Calculated properties

[rigid-ion Morse (force field)] BaSrZrTiO₆ (space group F-43m, cubic) (remark: doubtful: the cell and its end members may not have kept one structure): ΔE_mix vs. Fm-3m Ba₂ZrTiO₆ and Fm-3m Sr₂ZrTiO₆ = 3.162 meV atom⁻¹